Calculated properties

With r2SCAN+rVV10, we obtain for Ni₂TeS₂ (P3) a net magnetization of 0.01 μ_B/atom.

With r²SCAN, we obtain for TiGe₃N₅ (P3m1) a net magnetization of 0.00 μ_B/atom.

Calculations on Ni2O3 (Fddd) with r2SCAN+U yield a net magnetization of 0.00 μ_B/atom.

Calculations on NiPd₄Cu₃ (Im3̄m) with r²SCAN yield a net magnetization of 0.00 μ_B/atom.

Calculations on Zr₂SBr₂ (R3̄m) with r2SCAN+D4 yield a net magnetization of 0.00 μ_B/atom.

With r2SCAN+rVV10, we obtain for BiGeS₄ (I4̄2m) a net magnetization of 0.00 μ_B/atom.

With r²SCAN, we obtain for CrAgIn8 (P4/nmm) a net magnetization of 0.00 μ_B/atom.

With r2SCAN+U, we obtain for Mn₂Sc₂SiF₆ (Fd3̄m) a net magnetization of 0.91 μ_B/atom.

Calculations on Zr6AlGe (P-4) with r²SCAN (remark: the magnetic order is undecided) yield a net magnetization of 0.07 μ_B/atom.

With r²SCAN, we obtain for P4O10 (R3) a net magnetization of 0.00 μ_B/atom.

Calculations on Th₂Fe₂In (P6̄m2) with r²SCAN yield a net magnetization of 0.00 μ_B/atom.

With r²SCAN, we obtain for Rh₂Sn₆Ge (P3̄m1) a net magnetization of 0.00 μ_B/atom.